r²SCAN gives Au substituting for Zn (site 1 of 4) in BeZn4S5 (R3m) (1 in 12) (remark: doubtful: a missing or small moment may come from starting with too little spin, or none) a computed widest gap near the Fermi level of 2.338 eV and a computed gap between filled and empty levels of 0.000 eV.